DFT results

compound & method & interlayer binding energy per unit area [meV/Å^2] & interlayer distance [Å] & interface dipole barrier [eV] \\
\hline
1L-Mo$_{0.25}$W$_{0.75}$Se$_2$/1L-MoSSe & r²SCAN+rVV10 & 17.5 & 3.54 & 0.00800 \\